According to ωB97X-D3(BJ), the gas-phase protolysis transition state [Ga(CH3)3···HN(CH3)2]‡ leading to Ga(N(CH3)2)(CH3)2 + CH4 (singlet-state reaction) has a length of the breaking Ga–C bond of 2.27 Å, a Mayer bond order for the Ga-C bond being cleaved of 0.51, a length of the breaking H–N bond of 1.35 Å, a Mayer bond order for the H-N bond being cleaved of 0.35, a length of the forming Ga–N bond of 2.00 Å and a Mayer bond order of the developing gallium–nitrogen bond of 0.59. At the ωB97X-D3(BJ) level, an intermediate minimum on the potential energy surface for the gas-phase ligand exchange GaH(C2H5)2 + BH3 → GaH2(C2H5) + BH2CH2CH3 (spin multiplicity 1, containing both the breaking and the forming bonds) shows a r_Ga–C (bond cleaved in the reaction) of 2.29 Å, a Mayer bond order for the gallium–carbon bond that undergoes cleavage in the reaction of 0.32, a r_B–H (bond cleaved in the reaction) of 1.31 Å, a Mayer bond order for the boron–hydrogen bond that undergoes cleavage in the reaction of 0.48, a gallium–hydrogen distance for the bond that the reaction forms of 1.74 Å and a Ga-H MBO (bond formed on reaction) of 0.46.